Computed values

1. hydroxyl-terminated monoclinic HfO2(-111) with 2.3 terminal and 2.3 bridged OH per nm², band of the bend of OH bonded to two Hf (the higher in wavenumber of 2 such; one mode per cell) at the reacting site after the step O-H* + SiMe3Cl → O-SiMe3* + HCl, supercell cross-section 1.3 nm²: PBEsol (remark: not checked against measurements; the product may have lower forms) IR intensity per cell from the dynamic dipole normal to the surface 30 km/mol
2. clean Si(001)-(2×1) surface, band of the antisymmetric C-H stretch of CH3 bonded to Si (2 modes per cell) at the reacting site after the step SiH3CH3(g) → SiH2CH3* + H* (at the two atoms of one dimer (bare Si and bare Ge)), supercell cross-section 2.4 nm²: PBEsol (remark: not checked against measurements; the product may have lower forms; rough, from few k-points) sum of the two in-plane components of the infrared intensity per cell 2.0 km/mol
3. OH-terminated α-cristobalite SiO2(101) with 4.9 single Si-OH groups per nm², band of the Si-O stretch of OH bonded to Si (mixed with the bend of OH bonded to Si; motion of the slab's own bonds; 5 modes per cell) at the reacting site before the step O-H* + Hf(OMe)4 → O-Hf(OMe)3* + MeOH, supercell cross-section 1.6 nm²: PBEsol (remark: not checked against measurements) IR intensity per cell from the dynamic dipole normal to the surface 270 km/mol
4. fully passivated Ge(100)-2×1 with one OH on each dimer atom along one side of the row and one H on each along the other, band of the bend of OH bonded to Ge (mixed with the rock of CH3 bonded to N; one mode per cell) at the reacting site after the step O-H* + Hf(NMe2)4 → O-Hf(NMe2)3* + HNMe2, supercell cross-section 1.3 nm²: rev-vdW-DF2 (remark: not checked against measurements; the product may have lower forms) IR intensity per cell from the dynamic dipole normal to the surface 17 km/mol
5. bare β-Si3N4(0001), band of the wag of CH2 bonded to C and N (2 modes per cell) at the reacting site after the step Hf(NEtMe)4 → Hf(NEtMe)3* + NEtMe*, 1.5 nm² cell: PBEsol (remark: not checked against measurements; the product may have lower forms; rough, from few k-points) sum of the two in-plane components of the infrared intensity per cell 11 km/mol
6. OH-terminated α-Al2O3(0001) with 15.3 bridging OH nm⁻², band of the antisymmetric Mo-F stretch of F bonded to Mo (mixed with the bend of OH bonded to two Al; the higher in wavenumber of 2 such; one mode per cell) at the reacting site after the step O-H* + MoF6 → O-MoF5* + HF, supercell cross-section 1.4 nm²: PBEsol (remark: not checked against measurements; the product may have lower forms; less sure, as it couples to atoms that were held) IR intensity per cell from the dynamic dipole normal to the surface 3.8 km/mol
7. clean Ru(0001) surface, band of the up-and-down vibration of H bonded to three Ru (one mode per cell) at the reacting site after the step H2O → OH* + H* (H2O dissociates at a bond to H), supercell cross-section 1.0 nm²: rev-vdW-DF2 (remark: not checked against measurements; the product may have lower forms) IR intensity per cell from the dynamic dipole normal to the surface 0.1 km/mol
8. hydrogen-terminated Si-face 4H-SiC(0001) surface (one H on each surface Si), band of the torsion of CH3 bonded to Si (2 modes per cell) at the reacting site after the step Si-H* + SiMe3(NMe2) → Si-SiMe3* + HNMe2, supercell cross-section 1.0 nm²: rev-vdW-DF2 (remark: not checked against measurements; the product may have lower forms; less sure, as it couples to atoms that were held) IR intensity per cell from the dynamic dipole normal to the surface 4.3 km/mol